When an O atom (bonded to 4 Al at 1.78 to 2.15 Å; 2.4 Å from the defect's centre; 4.9 Å into the amorphous Al2O3 from the interface at the Ga face (0001) of Al0.25Ga0.75N) at an O vacancy (charge 0; 3.9 Å into the amorphous Al2O3 from the interface at the N face (000-1) of Al0.25Ga0.75N) in a stack of Al₂O₃/Al₀.₂₅Ga₀.₇₅N(0001) is calculated with PBEsol ΔSCF on HSE06 geometries (remark: atoms' shifts narrowly missed their lab check; one small model of the interface; the glass has partly ordered), the O 1s CLS vs. the same atom with the defect absent is -0.18 eV, the O 1s core-level shift in the initial-state approximation, with respect to the same atom in the absence of the defect is 0.19 eV and the final-state relaxation contribution to the O 1s BE shift vs. the same atom with no defect is -0.37 eV.

When interstitial C next to interstitial O in diamond cubic Si in Fd-3m (charge 0, atom: O with 3 Si at 1.75 to 1.86 Å, part of the defect) is calculated with HSE06 ΔSCF on r2SCAN geometries (remark: such values missed their lab check; one k-point can split like atoms by about 0.3 eV), the O 1s BE shift referenced to the O_i defect with charge 0 is 1.51 eV.

When an oxygen divacancy in zircon-type O₄SiZr (charge 0, atom: O with 1 Si at 1.64 Å and 2 Zr at 2.14 to 2.21 Å, 2.4 Å from the defect) is calculated with PBEsol ΔSCF on r2SCAN geometries (remark: such values missed their lab check), the O 1s core-level shift relative to the perfect crystal is 0.11 eV.

We ran HSE06 ΔSCF on r2SCAN geometries on an O atom (neighbours Zn at 2.00 Å (which has 4 O), Zn at 2.02 Å (4 O), In at 2.18 Å (5 O), In at 2.25 Å (6 O); 2.7 Å from the defect) at an O vacancy (charge 0; the missing O was bonded to 2 Ga and 1 Zn; nearest metals Ga at 1.4 Å, Ga at 1.7 Å, Zn at 2.0 Å, Zn at 3.0 Å and In at 3.2 Å) in amorphous In-Ga-Zn oxide (In:Ga:Zn = 2:1:2) (remark: not checked against measurements; a learned potential made the glass) and found that its O 1s XPS binding energy shift vs. the mean over O atoms in the defect-free film is 0.10 eV.

We ran PBEsol ΔSCF on r2SCAN geometries on gallium on the silicon site next to sulfur on the oxygen site in alpha-quartz O₂Si in P3₂21, trigonal (charge -1, atom: O with 1 Si at 1.58 Å and 1 Ga at 1.82 Å, 1.8 Å from the defect) (remark: such values missed their lab check) and found that its O 1s core-level shift relative to the perfect crystal is -2.36 eV.

When an O atom (bonded to C, and to Ru of the surface; one of 2 alike) of intact adsorbed CO2 on bare Ru(0001) (coverage 0.99 per nm²) is calculated with r2SCAN ΔSCF on r2SCAN+rVV10 geometries (remark: not checked against measurements), the O 1s binding energy shift relative to O bonded to C in gas-phase CO₂ (work function of the adsorbate-free surface added) is -6.16 eV, the O 1s BE shift, initial-state part (adsorbate-free surface WF added, reference: O bonded to C in gas-phase CO₂) is -1.19 eV and the screening term in ΔEB(O 1s) relative to C-bound O in CO₂(g), with the adsorbate-free work function φ added to the Fermi-referenced EB is -4.97 eV.

When an O atom (of a hydroxyl; neighbours Ga at 2.05 Å (which has 5 O), In at 2.15 Å (3 O); H at 0.969 Å; 0.97 Å from the defect) at interstitial H (charge -1; as a hydroxyl; nearest metals Ga at 2.4 Å, In at 2.5 Å, Ga at 3.0 Å, In at 3.3 Å and Ga at 3.3 Å) in amorphous In-Ga-Zn oxide (In:Ga:Zn = 1:2:1) is calculated with HSE06 ΔSCF on r2SCAN geometries (remark: a learned potential made the glass; metals trap two of the electrons, and in HSE06 such forms are almost never as stable as charge +1; includes a lasting rearrangement of the glass; without the cell's charged background, about 0.2 eV higher per unit of positive charge), the O 1s XPS binding energy shift vs. the mean over O atoms in the defect-free film is 1.06 eV.

When a missing oxygen atom next to an interstitial hydrogen atom in anatase O₂Ti in I4₁/amd, tetragonal (charge +1, atom: O with 3 Ti at 1.85 to 2.01 Å, 3.8 Å from the defect) is calculated with HSE06 ΔSCF on r2SCAN geometries (remark: such values missed their lab check; the H fills the vacancy), the O 1s core-level shift relative to the perfect crystal is 0.33 eV.